r²SCAN + Landauer transport gives C interstitial at the asymmetric 70° (10 -6 -4 1)/(8 -6 -2 -9) grain boundary in hcp Ru (site 69 of 94, sorted from most to least stable with an ML potential, 0.99 solute atoms nm⁻²) (remark: this method missed its lab check on pure metals' clean boundaries) an increase in resistance-area product over the clean boundary of 0.030 fΩ m², a resistance-area product of 0.790 fΩ m², an average electron reflection coefficient, incident from the (10 -6 -4 1) grain of 52.6 %, an average electron reflection coefficient, incident from the (8 -6 -2 -9) grain of 58.3 % and a specific Landauer conductance (per unit area) of 0.7024 ×10¹⁵ S/m².

HISS predicts that chlorine substituting for oxygen in amorphous InGaZnO4 generated with a cooling rate of 270 K/ps (O site, original bond lengths 1.82 Å (Ga), 2.14 Å (In), 2.32 Å (In), Fermi energy at the CBM, relative to ½Cl2 and ½O2) (remark: a learned potential made the glass; not checked against measurements; one site in one model; includes a lasting rearrangement of the glass) has a formation energy at charge +1 of 1.70 eV and a formation energy at charge -1 of 2.20 eV.